Simulation summary

crystal	system	functional	remark	result
low-cristobalite SiO2(101) (single-silanol coverage: 4.9 nm⁻²)	band of the bend of OH bonded to Si (mixed with the Si-O stretch of OH bonded to Si; motion of the slab's own bonds; the 3rd highest in wavenumber of 3 such; one mode per cell) at the reacting site after the step O-H* + Mo(NtBu)2(NMe2)2 → O-Mo(NtBu)2(NMe2)* + HNMe2, cell area 1.6 nm²	rev-vdW-DF2	not checked against measurements; the product may have lower forms	infrared intensity (per cell, field normal to the surface) 57 km/mol
CH3C(CH2)CH2 adsorbed on the Al-terminated Ni2Al3(10-11) surface	-	rev-vdW-DF2	this method missed its lab check	formation energy (against CH4(g) and H2(g)) 2.12 eV